Simulation summary

At the r2SCAN meta-GGA level, TaW5BeGe (Pmm2) shows a density of 16.28 g cm⁻³, an E_hull (compound itself excluded from the hull) of 200 meV/atom, an E_coh of 6.87 eV atom⁻¹ and a density of states at the Fermi level of 0.28 per eV per atom.
At the r2SCAN meta-GGA level, BaCuBi (P6_3/mmc) shows a density of 7.34 g cm⁻³, an E_hull (compound itself excluded from the hull) of 52 meV/atom, an E_coh of 3.41 eV atom⁻¹ and a density of states at the Fermi level of 0.032 per eV per atom.
According to r2SCAN meta-GGA, FeBe3 (R-3m) has a magnetic energy difference ΔE = E_other − EFM (lowest-energy other order) of 37 meV per magnetic atom.
According to r²SCAN+rVV10, Hf3Te4S (P-3m1) has a magnetization M of 0.00 μB per atom.
At the r2SCAN meta-GGA level, Na3IrH4 (I4/mmm) shows a V/N of 11.9 Å³ per atom.
At the r2SCAN meta-GGA level, Cr2VS4 (Cm) shows a V/N of 16.5 Å³ per atom.
According to r²SCAN+rVV10, Cs4Au2(CN)Cl (Cm) has a magnetization M of 0.00 μB per atom.
According to r2SCAN meta-GGA, MgMn2Ni4Al (I41/amd) has a density of 6.61 g cm⁻³, an E_hull (compound itself excluded from the hull) of 10 meV/atom, an E_coh of 4.15 eV atom⁻¹ and a density of states at the Fermi level of 0.54 per eV per atom.
According to HSE06 hybrid DFT, α-tin monotelluride has a calculated energy band gap of 0.49 eV. Experimentally, SnTe (Fm-3m) has a band gap of 0.18 eV.
At the r2SCAN meta-GGA level, half-Heusler MnPdSb shows a magnetization M of 1.37 μB per atom. Experimentally, it has a saturation moment per atom of 1.32 μB (C1b).
According to r2SCAN meta-GGA, Pt3B2 (R-3c) has an E_hull (compound itself excluded from the hull) of 10 meV/atom.
At the r²SCAN+rVV10 level, Ta3As2O10F (C2) shows a B0 of 61 GPa.